compound, space group, theory, result
CrSnS3, R-3, r2SCAN+rVV10 and HSE06, electronic dielectric constant 8.48; ionic permittivity 6.94; refr. index 2.91; refractive index anisotropy (Δn) 0.385; normal-incidence reflectance below the band gap 0.239; optical polarizability 17.8 Å³ per formula unit
scandium tungsten nitride (ScWN3), P21/m, r²SCAN, electronic dielectric constant 7.75; ionic permittivity 14.4; refr. index 2.78; refractive index anisotropy (Δn) 0.418; normal-incidence reflectance below the band gap 0.222; optical polarizability 11.2 Å³ per formula unit
Sr2Te3O8, C2/c, r²SCAN, electronic dielectric constant 2.86; ionic permittivity 5.06; refr. index 1.69; refractive index anisotropy (Δn) 0.196; normal-incidence reflectance below the band gap 0.066; optical polarizability 25.8 Å³ per formula unit
Cr1 Mn1 O12 P3 Ti1, R3c, r2SCAN+U and HSE06, electronic dielectric constant 3.22; ionic permittivity 6.88; refr. index 1.79; refractive index anisotropy (Δn) 0.028; normal-incidence reflectance below the band gap 0.081; optical polarizability 22.3 Å³ per formula unit
lanthanum manganese iron sulfide (La3MnFeS7), P63, HSE06, electronic dielectric constant 6.72; refr. index 2.59; refractive index anisotropy (Δn) 0.013; normal-incidence reflectance below the band gap 0.197; optical polarizability 43.0 Å³ per formula unit
zirconium tetraiodide, C2/c, HSE06, electronic dielectric constant 4.79; refr. index 2.19; refractive index anisotropy (Δn) 0.122; normal-incidence reflectance below the band gap 0.139; optical polarizability 27.1 Å³ per formula unit
YTiBO5, C2/c, HSE06, electronic dielectric constant 4.38; refr. index 2.09; refractive index anisotropy (Δn) 0.071; normal-incidence reflectance below the band gap 0.125; optical polarizability 10.4 Å³ per formula unit
LiBaP, P63/mmc, HSE06, electronic dielectric constant 7.21; refr. index 2.69; refractive index anisotropy (Δn) 0.207; normal-incidence reflectance below the band gap 0.209; optical polarizability 12.3 Å³ per formula unit
NbO2I, Pnma, r2SCAN and r2SCAN+rVV10, electronic dielectric constant 6.34; ionic permittivity 7.92; refr. index 2.52; refractive index anisotropy (Δn) 0.226; normal-incidence reflectance below the band gap 0.186; optical polarizability 11.8 Å³ per formula unit
lutetium molybdenum oxide (Lu2MoO6), I-42m, HSE06, electronic dielectric constant 3.76; refr. index 1.94; refractive index anisotropy (Δn) 0.023; normal-incidence reflectance below the band gap 0.102; optical polarizability 13.9 Å³ per formula unit
calcium copper fluoride (CaCu2F9), P321, HSE06, electronic dielectric constant 14.1; refr. index 3.75; refractive index anisotropy (Δn) 0.479; normal-incidence reflectance below the band gap 0.335; optical polarizability 29.1 Å³ per formula unit
Ba2 Si1 Te4, P21/m, r2SCAN and r2SCAN+rVV10, electronic dielectric constant 6.48; refr. index 2.54; refractive index anisotropy (Δn) 0.094; normal-incidence reflectance below the band gap 0.190; optical polarizability 40.0 Å³ per formula unit; highest LO frequency of the IR-active modes 370 1/cm